First-principles data

cubic BN (F-43m) with O at 6.25% of the N positions and a dopant density of 5.3 × 10²¹ /cm³, without spin-orbit coupling, periodic arrangement of neutral dopant atoms, undoped bulk r2SCAN cell dimensions
functional: HSE06 on r2SCAN geometries
remark: not checked against measurements
free electrons per dopant: 1
calculated E_C − E_V of the undoped host: 5.787 eV